HfZrTi2O8 (P422) by r²SCAN => density 6.539 g/cm³, mean NN distance 1.922 Å, lattice parameter along the a axis 5.069 Å, lattice constant c 4.876 Å, average bond length from Hf to its 8 closest atoms 2.181 Å, average bond length from Zr to its 8 closest atoms 2.199 Å
Sr₃RhC₃P₂N (Pm) by r²SCAN => density 3.666 g/cm³, mean NN distance 1.927 Å, lattice parameter along the a axis 9.252 Å, lattice parameter b 5.667 Å, lattice constant c 9.279 Å, cell angle beta (conventional cell) 117.2 °
Sc₄Nb₄Bi₃As (Amm2) by r²SCAN => density 8.120 g/cm³, mean NN distance 2.879 Å, lattice parameter along the a axis 5.791 Å, lattice parameter b 5.792 Å, lattice constant c 15.28 Å, average bond length from Bi to its 9 closest atoms 2.965 Å
Sc6BiSb3Te2 (C2) by r²SCAN => density 5.888 g/cm³, mean NN distance 2.921 Å, lattice parameter along the a axis 7.244 Å, lattice parameter b 12.55 Å, lattice constant c 7.237 Å, cell angle beta (conventional cell) 109.5 °
BaAl₄O₇ (P6₃/m) by HSE06 => density 4.289 g/cm³, mean NN distance 1.874 Å, lattice parameter along the a axis 4.892 Å, lattice constant c 13.35 Å, average bond length from Al to its 4 closest atoms 1.839 Å
Ni₆Sn₄InBi (Amm2) by r²SCAN => density 9.156 g/cm³, mean NN distance 2.569 Å, lattice parameter along the a axis 5.076 Å, lattice parameter b 11.96 Å, lattice constant c 6.875 Å, average bond length from In to its 6 closest atoms 2.655 Å
RbSrCl3 (P4/mbm) by HSE06 => density 2.687 g/cm³, mean NN distance 2.981 Å, lattice parameter along the a axis 7.771 Å, lattice constant c 5.719 Å, average bond length from Rb to its 8 closest atoms 3.661 Å
Ru₃CoRh₂Al₆ (Cmmm) by r²SCAN => density 7.796 g/cm³, mean NN distance 2.544 Å, lattice parameter along the a axis 4.188 Å, lattice parameter b 12.56 Å, lattice constant c 5.910 Å, average bond length from Co to its 8 closest atoms 2.560 Å
YNbSe₄ (I4₁/a) by r²SCAN => density 5.201 g/cm³, mean NN distance 2.511 Å, lattice parameter along the a axis 6.593 Å, lattice constant c 14.62 Å, average bond length from Nb to its 4 closest atoms 2.421 Å
Sc2Ti2Cu8InGa3 (I4/mmm) by PBEsol => density 7.206 g/cm³, mean NN distance 2.630 Å, lattice parameter along the a axis 6.296 Å, lattice constant c 11.84 Å, average bond length from In to its 14 closest atoms 2.883 Å, average bond length from Ga to its 14 closest atoms 2.835 Å
VMo₄Sn (Cmmm) by r²SCAN => density 9.575 g/cm³, mean NN distance 2.719 Å, lattice parameter along the a axis 4.429 Å, lattice parameter b 13.22 Å, lattice constant c 3.277 Å, average bond length from Mo to its 8 closest atoms 2.750 Å
CuInGaTe4 (P222) by r²SCAN => density 5.726 g/cm³, mean NN distance 2.623 Å, average bond length from Ga to its 4 closest atoms 2.641 Å, average bond length from In to its 4 closest atoms 2.792 Å
Sr₂AlPbBi₄ (Pmma) by r²SCAN => density 8.391 g/cm³, mean NN distance 3.438 Å, lattice parameter along the a axis 7.214 Å, lattice parameter b 4.727 Å, lattice constant c 14.45 Å, average bond length from Pb to its 12 closest atoms 3.573 Å
SrPbAl₂O₆ (Fm3̄m) by r²SCAN => density 6.861 g/cm³, mean NN distance 2.044 Å, lattice parameter along the a axis 7.551 Å, average bond length from Sr to its 12 closest atoms 2.670 Å, average bond length from Pb to its 12 closest atoms 2.670 Å
Ba₈Cu₅AuZn₂ (Fmm2) by PBEsol => density 5.631 g/cm³, mean NN distance 2.912 Å, lattice parameter along the a axis 9.032 Å, lattice parameter b 9.096 Å, lattice constant c 25.04 Å, average bond length from Au to its 2 closest atoms 2.701 Å
GaAl₂B₂P₅ (Imm2) by r²SCAN => density 3.014 g/cm³, mean NN distance 2.110 Å, lattice parameter along the a axis 3.556 Å, lattice parameter b 17.89 Å, lattice constant c 5.200 Å, ⟨d_NN⟩ for P 2.031 Å
Hf5Nb4C6 (P1) by PBEsol => density 10.88 g/cm³, mean NN distance 2.192 Å, lattice parameter along the a axis 5.524 Å, lattice parameter b 5.569 Å, lattice constant c 7.764 Å, average bond length from Hf to its 3 closest atoms 2.255 Å
A15 niobium-germanium (Pm3̄n) by PBEsol (remark: doubtful) => density 8.772 g/cm³ [experimental value: density = 8.47 g/cm³ (β-W type, X-ray density)]
Mg2Mn2Te3Se (Fmm2) by PBEsol (remark: not the ground state) => density 4.285 g/cm³, mean NN distance 2.606 Å, lattice parameter along the a axis 8.819 Å, lattice parameter b 8.833 Å, lattice constant c 12.34 Å, average bond length from Te to its 4 closest atoms 2.742 Å
Zn2Cd3STe4 (Cm) by r²SCAN => density 5.551 g/cm³, mean NN distance 2.595 Å, ⟨d_NN⟩ for Zn 2.352 Å
Tl₅AgO₂S (P4/mmm) by r²SCAN => density 7.824 g/cm³, mean NN distance 2.535 Å, lattice parameter along the a axis 5.086 Å, lattice constant c 9.794 Å, average bond length from Tl to its 2 closest atoms 2.672 Å
Y2Sc6Sb3As5 (Imm2) by r²SCAN => density 5.226 g/cm³, mean NN distance 2.810 Å, lattice parameter along the a axis 8.135 Å, lattice parameter b 11.41 Å, lattice constant c 8.128 Å, average bond length from Sb to its 6 closest atoms 2.893 Å
Au4ZnHgGe2S8 (Pm) by r²SCAN => density 6.645 g/cm³, mean NN distance 2.287 Å, lattice parameter along the a axis 6.608 Å, lattice parameter b 7.675 Å, lattice constant c 7.172 Å, cell angle beta (conventional cell) 90.51 °
Ti₈C₆SbAs (P2/m) by r²SCAN => density 5.531 g/cm³, mean NN distance 2.202 Å, lattice parameter along the a axis 5.430 Å, lattice parameter b 3.143 Å, lattice constant c 11.60 Å, cell angle beta (conventional cell) 98.82 °